Calculations on an O atom (neighbours Ga at 1.83 Å (which has 3 O), Zn at 1.91 Å (4 O), Zn at 1.97 Å (4 O); 3.16 Å from the defect) at an O vacancy holding one H (charge 0; as H on metal; the missing O was bonded to 1 Ga and 2 Zn; nearest metals Ga at 1.9 Å, Zn at 1.9 Å, Zn at 2.2 Å, Zn at 3.4 Å and Ga at 3.8 Å) in amorphous InGaZnO4 (a-InGaZnO4) with HSE06 on r2SCAN geometries (remark: a learned potential made the glass; it may ionize in a larger cell; this form is never the stable one in HSE06) yield a net s spin on the atom (in its PAW sphere) of 0.010 electrons and a net p spin on the atom (in its PAW sphere) of 0.045 electrons.